Computed values

Rb3CeTb3Se8 (R-3m) | r²SCAN+rVV10 (remark: 4f levels left out) | energy above hull: 26 meV/atom | density: 5.16 g/cm³